At the DFT (r2SCAN) level, the (1 0 0) surface of orthorhombic ordered GaP0.6As0.4 [Imm2] (thickness t = 7.8 Å) shows an E_surf of 0.82 J/m².
According to mBEEF, the (1 1 0) surface of tetragonal NiAu4 [I4/m] (thickness t = 4.5 Å) has a theoretical VBM–CBM gap of 0.00 eV.
According to DFT (r2SCAN), P substituting for S (next to 6 Hf) in HfZrCS [P-6m2] (1 in 8) has an electronic DOS in a window of about ±0.4 eV centered on the Fermi energy of 0.195 states/eV per atom.
According to hybrid DFT (HSE06), the (11-20) surface of rhombohedral ordered InP0.25Sb0.75 [R3m] (thickness t = 9.0 Å) has an ionisation energy of 5.07 eV.